crystal  space group  case  experiment  functional  remark  work function [eV]
Bi2 Sb2 Se1 Te5  -  neutral bismuth vacancy (VBi) (next to 1 Se and 5 Te) in a sheet, supercell of 20 atoms  -  GGA-PBEsol  doubtful  5.24
hexagonal Al5 Mo1  P6_322  (10-10) surface plane, 12.7 Å thick layer  -  optB88-vdW  -  3.99
tetragonal Ni2 Si2 Y1  I4/mmm  (100) surface plane, 7.9 Å thick layer  -  GGA-PBE  -  4.35
hcp Al  -  (0001) surface plane, 11.7 Å thick layer  Al (phase not stated): work function = 4.28 eV (electrode, literature value used for barrier calculation)  MS2  -  4.08
monoclinic Mo1 Re1 S4  Cm  2D sheet, thickness 1 layer  -  PBE+D3(BJ)  -  4.52
Si3C2Ge  I-4m2  (100) surface, 9.7 Å film  -  GGA-PBEsol  -  4.50
As1 Fe1 Na1  -  slab model of the (100) surface, with a thickness of about 14 Å, orientation given in the ordered crystal's own axes  -  DFT-LDA  doubtful: the cells may be in different spin or electronic states, so their differences needn't come from the stated change  3.30
In  -  (001) film, about 9 Å thick, with Au for the outermost In  -  r²SCAN  -  4.46